Computed values

monoclinic W₄STe₇ [No. 6], neutral tungsten self-interstitial (Wᵢ), 24-atom cell
functional: r²SCAN+rVV10
largest displacement of a host atom: 1.500 Å

orthorhombic Sr₂HgP₂ [No. 36], neutral vacancy on the strontium sublattice (V_Sr) (9-fold site), 30-atom cell
functional: DFT-r2SCAN
largest displacement of a host atom: 0.563 Å

Hf3ZrIn3 [P63/m], neutral B interstitial, 28-atom cell
functional: DFT-r2SCAN
largest displacement of a host atom: 0.051 Å

CaPt2Zn [C2/m], neutral H interstitial, 36-atom cell
functional: DFT-r2SCAN
largest displacement of a host atom: 0.113 Å

La3PtSi3 [P-1], neutral Si vacancy (next to 2 Si), 28-atom cell
functional: DFT-r2SCAN
largest displacement of a host atom: 0.266 Å

orthorhombic MgY₂S₄ [No. 36], neutral sulfur self-interstitial (Sᵢ), 42-atom cell
functional: DFT-r2SCAN
largest displacement of a host atom: 0.575 Å

Al2AsSb [R-3m], neutral H interstitial, 28-atom cell
functional: DFT-r2SCAN
largest displacement of a host atom: 0.261 Å

tetragonal Ru₂Pt₂NiAl₅ [No. 123], neutral aluminum-on-platinum antisite (Al_Pt), 40-atom cell
functional: DFT-r2SCAN
largest displacement of a host atom: 0.111 Å